Q: What does r2SCAN+rVV10 give for the (101) surface of In2GeTe (space group I-42d) (ending in half a plane of Te over In)?
A: The work function is 5.05 eV.

Q: What does r2SCAN with HSE06 band edges give for antisite Ga on the Ag sublattice (Ga_Ag) in Ag2GaAlO4 (space group P-3m1) (remark: further charges may be stable)?
A: The emission width at 300 K (hole capture at charge 0) is 0.41 eV.